the aqueous cleavage of the Si-Ge bond of Si(GeH3)2F-GeH3 (a cluster model of SiGe) by water (3 further explicit waters, in pure water, associative path) was studied in ωB97M-V/SMD//B3LYP-D4 (remark: this method missed its lab check), where its reactant-complex free energy at 25 °C, referenced to the free reactants equals 19.0 kJ mol⁻¹, its first transition-state Gibbs energy referenced to infinitely separated reactants (silicon–oxygen bond formation and 2 hydrogen transfers, 25 °C) equals 71.3 kJ mol⁻¹, its Gibbs energy change from the separated reactants to the first intermediate (adduct) at 25 °C equals 71.1 kJ mol⁻¹, its Gibbs free energy of TS2 (Si–Ge bond cleavage) relative to the separated reactants at 25 °C equals 81.4 kJ mol⁻¹, its ΔG of the second intermediate vs. separated reactants (bond broken, new group bound to the center, 25 °C) equals 68.6 kJ mol⁻¹ and its free energy at 25 °C of the third activated complex (2 hydrogen transfers) with the separated reactants taken as zero equals 70.1 kJ mol⁻¹.

A surface O atom (bonded to H and 2 Zn; accepting an H bond from O; 0.2 Å above the adsorbate-free surface's top heavy atom) beside the adsorbed product of the step O-InMe2* + H2O → O-InMe(OH)* + CH4 (earlier: InMe3 binds at O-H and loses Me as CH4) on hydroxylated w-ZnO(0001) with a bridging OH coverage of 5.6 nm⁻² (adsorption density 0.92 nm⁻²) was studied in r2SCAN ΔSCF on r2SCAN+rVV10 geometries (remark: its lab check passed, but had no case like this; the slab has an unscreened polarization field; the slab's own field lowers the top's lines by roughly 0.2 eV against the substrate's; the product may have lower forms), where its O 1s binding energy (referenced to the vacuum level of the adsorbate-free surface, calibrated to one measured line) equals 534.52 eV, its O 1s relative binding energy (substrate line set to zero) equals 1.25 eV and its ΔBE_initial(O 1s) vs. substrate peak equals 0.23 eV.

Within rev-vdW-DF2, adsorbed RuO$_3$ on Ru(0001) with preadsorbed C at 3.9 atoms/nm² (lateral cell area: 1.02 nm²) (remark: the layer rearranges into a higher form than its reference, and a lower one may exist; an adsorbed state may be short-lived; the search may have missed a lower arrangement of the layer) is found to have a net QTAIM charge on the adsorbate of -1.03 e, an adsorption-induced work function change of 0.03 eV and a highest unscaled harmonic adsorbate frequency ω$_{max}$ of 719 cm⁻¹.

Within scalar-relativistic LDA, an isolated pair of neutral Ca and Ba atoms (lowest electronic state found, relative to the separate atoms) (remark: not checked against measurements) is found to have a potential energy of interaction with the atoms 1.3 Å apart of 61.19 eV, a potential energy of interaction with the atoms 1.4 Å apart of 43.68 eV, a potential energy of interaction with the atoms 1.5 Å apart of 31.08 eV, a potential energy of interaction with the atoms 1.6 Å apart of 22.19 eV, a potential energy of interaction with the atoms 1.8 Å apart of 11.26 eV and a potential energy of interaction with the atoms 2 Å apart of 5.652 eV.